Computed values

[r²SCAN] amorphous indium zinc oxide with an atomic In:Zn ratio of 2:1, O atom (bonded to 2 In and 2 Zn; 3.91 Å from the defect) at interstitial H (charge -1; as H on metal; nearest metals In at 1.8 Å, Zn at 2.2 Å, Zn at 2.5 Å, In at 2.7 Å and In at 3.0 Å) (remark: not checked against measurements; a learned potential made the glass; usually not the lowest form at this charge; includes a lasting rearrangement of the glass; without the cell's charged background, about 0.2 eV higher per unit of positive charge; with the core hole its sign may differ): O 1s binding energy shift without final-state effects, relative to the O average in the defect-free film = -0.14 eV, change in the atom's initial-state O 1s binding energy on introducing the defect = -0.36 eV
[r²SCAN] amorphous In-Ga-Zn-O (In:Ga:Zn = 1:4:1), O atom (bonded to 2 In, 1 Ga and 1 Zn; to 2 In and 1 Ga without the defect; 3.30 Å from the defect) at an O vacancy holding two H (charge +2; as one H on metal and a hydroxyl; the missing O was bonded to 2 Ga and 1 Zn; nearest metals Ga at 1.9 Å, Ga at 2.2 Å, Zn at 2.6 Å, Ga at 3.0 Å and Ga at 3.6 Å) (remark: not checked against measurements; a learned potential made the glass; without the cell's charged background, about 0.2 eV higher per unit of positive charge; with the core hole its sign may differ): O 1s binding energy shift without final-state effects, relative to the O average in the defect-free film = 0.24 eV, change in the atom's initial-state O 1s binding energy on introducing the defect = 0.36 eV
[r²SCAN] amorphous Ga-Zn oxide (Ga:Zn = 1:1), O atom (neighbours Ga at 1.92 Å (which has 4 O), Ga at 1.94 Å (4 O), Ga at 2.02 Å (4 O), Zn at 2.05 Å (4 O); 3.96 Å from the defect) at an O vacancy (charge +2; the missing O was bonded to 2 Ga and 1 Zn; nearest metals Ga at 2.0 Å, Ga at 2.1 Å, Zn at 2.5 Å, Ga at 3.3 Å and Ga at 3.4 Å) (remark: not checked against measurements; a learned potential made the glass; without the cell's charged background, about 0.2 eV higher per unit of positive charge; with the core hole its sign may differ): O 1s binding energy shift without final-state effects, relative to the O average in the defect-free film = 1.03 eV, change in the atom's initial-state O 1s binding energy on introducing the defect = 1.25 eV
[r²SCAN] amorphous indium zinc oxide with an atomic In:Zn ratio of 1:2, O atom (bonded to 4 Zn; 2.97 Å from the defect) at interstitial H (charge +1; as a hydroxyl; nearest metals Zn at 2.5 Å, In at 2.6 Å, Zn at 2.6 Å, Zn at 2.6 Å and In at 3.0 Å) (remark: not checked against measurements; a learned potential made the glass; includes a lasting rearrangement of the glass; without the cell's charged background, about 0.2 eV higher per unit of positive charge; with the core hole its sign may differ): O 1s binding energy shift without final-state effects, relative to the O average in the defect-free film = -0.12 eV, change in the atom's initial-state O 1s binding energy on introducing the defect = -0.08 eV
[r²SCAN] amorphous In2O3, O atom (neighbours In at 2.15 Å (which has 6 O), In at 2.20 Å (5 O), In at 2.25 Å (6 O), In at 2.28 Å (6 O)), defect-free, quenched sample 6 (remark: not checked against measurements; a learned potential made the glass): O 1s binding energy shift without final-state effects, relative to the O average in the defect-free film = 0.26 eV
[r²SCAN] amorphous indium gallium oxide with an atomic In:Ga ratio of 3:1, O atom (neighbours Ga at 1.98 Å (which has 4 O), In at 2.15 Å (5 O), In at 2.22 Å (5 O), In at 2.27 Å (5 O); 2.7 Å from the defect) at an O vacancy (charge 0; the missing O was bonded to 4 In; nearest metals In at 1.5 Å, In at 2.2 Å, In at 2.2 Å, In at 2.5 Å and In at 3.7 Å) (remark: not checked against measurements; a learned potential made the glass; with the core hole its sign may differ): O 1s binding energy shift without final-state effects, relative to the O average in the defect-free film = 0.68 eV, change in the atom's initial-state O 1s binding energy on introducing the defect = 0.35 eV
[r²SCAN] amorphous indium gallium oxide with an atomic In:Ga ratio of 1:1, O atom (bonded to 3 Ga; 2.98 Å from the defect) at interstitial H (charge +1; as a hydroxyl; nearest metals Ga at 2.5 Å, In at 2.6 Å, Ga at 2.6 Å, Ga at 2.7 Å and In at 2.8 Å) (remark: not checked against measurements; a learned potential made the glass; includes a lasting rearrangement of the glass; without the cell's charged background, about 0.2 eV higher per unit of positive charge; with the core hole its sign may differ): O 1s binding energy shift without final-state effects, relative to the O average in the defect-free film = 0.12 eV, change in the atom's initial-state O 1s binding energy on introducing the defect = 0.01 eV
[r²SCAN] amorphous In-Ga-Zn-O (In:Ga:Zn = 1:3:6), O atom (neighbours Ga at 1.82 Å (which has 4 O), Zn at 1.92 Å (4 O), In at 2.15 Å (5 O); 2.73 Å from the defect) at an O vacancy with one H 2.3 Å away (charge -1; as H on metal; the missing O was bonded to 1 Ga and 3 Zn; the metals nearest to the vacant site are Ga at 1.5 Å, Zn at 1.7 Å, Zn at 1.7 Å, Zn at 2.6 Å and In at 3.4 Å) (remark: not checked against measurements; a learned potential made the glass; metals trap two of the electrons, and in HSE06 such forms are almost never as stable as charge +1; without the cell's charged background, about 0.2 eV higher per unit of positive charge; with the core hole its sign may differ): O 1s binding energy shift without final-state effects, relative to the O average in the defect-free film = -0.41 eV, change in the atom's initial-state O 1s binding energy on introducing the defect = -0.36 eV
[r²SCAN] amorphous In-Zn oxide (In:Zn = 5:1), O atom (bonded to 3 In and 1 Zn; 3.11 Å from the defect) at an O vacancy holding two H (charge +2; as one H on metal and a hydroxyl; the missing O was bonded to 3 In; nearest metals In at 1.9 Å, In at 2.2 Å, In at 2.7 Å, In at 3.1 Å and In at 3.3 Å) (remark: not checked against measurements; a learned potential made the glass; without the cell's charged background, about 0.2 eV higher per unit of positive charge; with the core hole its sign may differ): O 1s binding energy shift without final-state effects, relative to the O average in the defect-free film = 0.33 eV, change in the atom's initial-state O 1s binding energy on introducing the defect = 0.48 eV
[r²SCAN] amorphous-phase InGaZnO4, O atom (bonded to 2 In, 1 Ga and 1 Zn; 2.80 Å from the defect) at an O vacancy holding one H (charge -1; as H on metal; the missing O was bonded to 3 In; nearest metals In at 1.7 Å, In at 1.8 Å, In at 2.2 Å, Zn at 3.1 Å and In at 3.2 Å) (remark: not checked against measurements; a learned potential made the glass; it may ionize in a larger cell; metals trap two of the electrons, and in HSE06 such forms are almost never as stable as charge +1; without the cell's charged background, about 0.2 eV higher per unit of positive charge; with the core hole its sign may differ): O 1s binding energy shift without final-state effects, relative to the O average in the defect-free film = -0.40 eV, change in the atom's initial-state O 1s binding energy on introducing the defect = -0.09 eV
[r²SCAN] amorphous-phase Ga2O3, O atom (bonded to 3 Ga; 3.33 Å from the defect) (the higher in shift of 2 such) at an O vacancy holding one H (charge +1; as H on metal; the missing O was bonded to 3 Ga; nearest metals Ga at 1.8 Å, Ga at 2.1 Å, Ga at 2.4 Å, Ga at 3.2 Å and Ga at 3.5 Å) (remark: not checked against measurements; a learned potential made the glass; without the cell's charged background, about 0.2 eV higher per unit of positive charge; with the core hole its sign may differ): O 1s binding energy shift without final-state effects, relative to the O average in the defect-free film = 0.28 eV, change in the atom's initial-state O 1s binding energy on introducing the defect = -0.02 eV
[r²SCAN] amorphous In-Ga-Zn-O (In:Ga:Zn = 5:1:6), O atom (bonded to 1 In, 1 Ga and 1 Zn; 3.69 Å from the defect) at interstitial H (charge -1; as H on metal; nearest metals Zn at 1.6 Å, Zn at 1.7 Å, In at 3.1 Å, In at 3.4 Å and Zn at 3.4 Å) (remark: not checked against measurements; a learned potential made the glass; usually not the lowest form at this charge; includes a lasting rearrangement of the glass; without the cell's charged background, about 0.2 eV higher per unit of positive charge; with the core hole its sign may differ): O 1s binding energy shift without final-state effects, relative to the O average in the defect-free film = -0.12 eV, change in the atom's initial-state O 1s binding energy on introducing the defect = 0.07 eV
[r²SCAN] amorphous In-Ga-Zn oxide (In:Ga:Zn = 4:1:1), O atom (bonded to 4 In; 3.92 Å from the defect) at an O vacancy holding one H (charge +1; as H on metal; the missing O was bonded to 3 In; nearest metals In at 2.1 Å, In at 2.2 Å, In at 2.9 Å, In at 3.7 Å and In at 3.7 Å) (remark: not checked against measurements; a learned potential made the glass; without the cell's charged background, about 0.2 eV higher per unit of positive charge; with the core hole its sign may differ): O 1s binding energy shift without final-state effects, relative to the O average in the defect-free film = -0.27 eV, change in the atom's initial-state O 1s binding energy on introducing the defect = 0.52 eV
[r²SCAN] amorphous gallium zinc oxide with an atomic Ga:Zn ratio of 5:1, O atom (bonded to 3 Ga; 3.38 Å from the defect) at an O vacancy (charge +2; the missing O was bonded to 2 Ga and 1 Zn; nearest metals Zn at 2.1 Å, Ga at 2.4 Å, Ga at 2.6 Å, Ga at 2.9 Å and Ga at 3.2 Å) (remark: not checked against measurements; a learned potential made the glass; without the cell's charged background, about 0.2 eV higher per unit of positive charge; with the core hole its sign may differ): O 1s binding energy shift without final-state effects, relative to the O average in the defect-free film = 0.49 eV, change in the atom's initial-state O 1s binding energy on introducing the defect = 0.19 eV
[r²SCAN] amorphous In-Ga-Zn-O (In:Ga:Zn = 5:1:3), O atom (bonded to 2 In and 2 Zn; 2.84 Å from the defect) at an O vacancy holding two H (charge +2; as one H on metal and a hydroxyl; the missing O was bonded to 2 In, 1 Ga and 1 Zn; nearest metals In at 2.2 Å, Zn at 2.2 Å, In at 2.3 Å, Ga at 2.3 Å and In at 3.4 Å) (remark: not checked against measurements; a learned potential made the glass; without the cell's charged background, about 0.2 eV higher per unit of positive charge; with the core hole its sign may differ): O 1s binding energy shift without final-state effects, relative to the O average in the defect-free film = 0.02 eV, change in the atom's initial-state O 1s binding energy on introducing the defect = 0.06 eV
[r²SCAN] amorphous In-Ga-Zn-O (In:Ga:Zn = 2:1:1), O atom (bonded to 3 In and 1 Ga; to 2 In and 1 Ga without the defect; 3.37 Å from the defect) at an O vacancy with one H 3.7 Å away (charge -1; as H on metal; the missing O was bonded to 1 In, 1 Ga and 1 Zn; the metals nearest to the vacant site are In at 2.2 Å, In at 2.6 Å, Ga at 3.3 Å, Zn at 3.6 Å and Ga at 3.8 Å) (remark: not checked against measurements; a learned potential made the glass; it may ionize in a larger cell; metals trap two of the electrons, and in HSE06 such forms are almost never as stable as charge +1; includes a lasting rearrangement of the glass; without the cell's charged background, about 0.2 eV higher per unit of positive charge; with the core hole its sign may differ): O 1s binding energy shift without final-state effects, relative to the O average in the defect-free film = -0.01 eV, change in the atom's initial-state O 1s binding energy on introducing the defect = 0.28 eV
[r²SCAN] amorphous In-Ga-Zn-O (In:Ga:Zn = 3:2:1), O atom (bonded to 2 In and 2 Ga; 2.49 Å from the defect) at an O vacancy holding one H (charge +1; as H on metal; the missing O was bonded to 1 In, 1 Ga and 1 Zn; nearest metals Ga at 1.8 Å, In at 2.1 Å, Zn at 2.3 Å, Ga at 3.1 Å and In at 3.7 Å) (remark: not checked against measurements; a learned potential made the glass; without the cell's charged background, about 0.2 eV higher per unit of positive charge; with the core hole its sign may differ): O 1s binding energy shift without final-state effects, relative to the O average in the defect-free film = 0.45 eV, change in the atom's initial-state O 1s binding energy on introducing the defect = 0.48 eV
[r²SCAN] amorphous In-Ga-Zn-O (In:Ga:Zn = 2:1:3), O atom (bonded to 3 In and 1 Zn; 3.49 Å from the defect) at interstitial H (charge +1; as a hydroxyl; nearest metals Ga at 2.2 Å, Zn at 2.4 Å, Zn at 2.6 Å, Ga at 2.9 Å and In at 2.9 Å) (remark: not checked against measurements; a learned potential made the glass; without the cell's charged background, about 0.2 eV higher per unit of positive charge; with the core hole its sign may differ): O 1s binding energy shift without final-state effects, relative to the O average in the defect-free film = 0.09 eV, change in the atom's initial-state O 1s binding energy on introducing the defect = 0.13 eV
[r²SCAN] amorphous In-Ga oxide (In:Ga = 2:1), O atom (bonded to 2 In and 1 Ga; 3.81 Å from the defect) at interstitial H (charge -1; as a hydroxyl; nearest metals In at 2.8 Å, In at 2.9 Å, Ga at 2.9 Å, In at 3.0 Å and In at 3.1 Å) (remark: not checked against measurements; a learned potential made the glass; metals trap two of the electrons, and in HSE06 such forms are almost never as stable as charge +1; includes a lasting rearrangement of the glass; without the cell's charged background, about 0.2 eV higher per unit of positive charge; with the core hole its sign may differ): O 1s binding energy shift without final-state effects, relative to the O average in the defect-free film = 0.62 eV, change in the atom's initial-state O 1s binding energy on introducing the defect = 0.25 eV
[r²SCAN] amorphous In-Ga-Zn oxide (In:Ga:Zn = 1:3:2), O atom (bonded to 2 Ga and 1 Zn; 3.81 Å from the defect) (the lower in shift of 2 such) at an O vacancy with one H 3.8 Å away (charge -1; as H on metal; the missing O was bonded to 3 Ga; the metals nearest to the vacant site are Ga at 1.4 Å, In at 2.1 Å, Zn at 2.4 Å, Ga at 3.3 Å and Ga at 3.4 Å) (remark: not checked against measurements; a learned potential made the glass; metals trap two of the electrons, and in HSE06 such forms are almost never as stable as charge +1; without the cell's charged background, about 0.2 eV higher per unit of positive charge; with the core hole its sign may differ): O 1s binding energy shift without final-state effects, relative to the O average in the defect-free film = 0.12 eV, change in the atom's initial-state O 1s binding energy on introducing the defect = -0.06 eV
[r²SCAN] amorphous gallium zinc oxide with an atomic Ga:Zn ratio of 1:5, O atom (of a hydroxyl; neighbours Zn at 2.00 Å (which has 3 O), Zn at 2.10 Å (4 O), Zn at 2.20 Å (5 O); H at 0.990 Å; 0.99 Å from the defect) at interstitial H (charge -1; as a hydroxyl; nearest metals Zn at 2.3 Å, Zn at 2.4 Å, Zn at 2.6 Å, Ga at 2.6 Å and Zn at 2.6 Å) (remark: not checked against measurements; a learned potential made the glass; metals trap two of the electrons, and in HSE06 such forms are almost never as stable as charge +1; includes a lasting rearrangement of the glass; without the cell's charged background, about 0.2 eV higher per unit of positive charge; with the core hole its sign may differ): O 1s binding energy shift without final-state effects, relative to the O average in the defect-free film = 0.23 eV, change in the atom's initial-state O 1s binding energy on introducing the defect = -0.32 eV
[r²SCAN] amorphous indium gallium oxide with an atomic In:Ga ratio of 1:2, O atom (bonded to 1 In and 2 Ga; 3.94 Å from the defect) at an O vacancy (charge +2; the missing O was bonded to 1 In and 2 Ga; nearest metals In at 2.4 Å, Ga at 2.5 Å, Ga at 2.6 Å, Ga at 2.8 Å and Ga at 3.2 Å) (remark: not checked against measurements; a learned potential made the glass; includes a lasting rearrangement of the glass; without the cell's charged background, about 0.2 eV higher per unit of positive charge; with the core hole its sign may differ): O 1s binding energy shift without final-state effects, relative to the O average in the defect-free film = 0.18 eV, change in the atom's initial-state O 1s binding energy on introducing the defect = 0.29 eV
[r²SCAN] amorphous In-Zn oxide (In:Zn = 1:5), O atom (bonded to 4 Zn; 2.60 Å from the defect) at interstitial H (charge -1; as H on metal; nearest metals Zn at 1.7 Å, Zn at 1.7 Å, Zn at 1.7 Å, Zn at 3.3 Å and Zn at 3.4 Å) (remark: not checked against measurements; a learned potential made the glass; usually not the lowest form at this charge; without the cell's charged background, about 0.2 eV higher per unit of positive charge; with the core hole its sign may differ): O 1s binding energy shift without final-state effects, relative to the O average in the defect-free film = 0.02 eV, change in the atom's initial-state O 1s binding energy on introducing the defect = 0.05 eV
[r²SCAN] amorphous In-Ga-Zn-O (In:Ga:Zn = 1:2:1), O atom (bonded to 2 In, 1 Ga and 1 Zn; 2.73 Å from the defect) at an O vacancy (charge 0; the missing O was bonded to 1 In and 2 Ga; nearest metals Ga at 1.5 Å, Ga at 1.6 Å, In at 2.3 Å, Zn at 2.9 Å and Zn at 2.9 Å) (remark: not checked against measurements; a learned potential made the glass; with the core hole its sign may differ): O 1s binding energy shift without final-state effects, relative to the O average in the defect-free film = -0.15 eV, change in the atom's initial-state O 1s binding energy on introducing the defect = 0.09 eV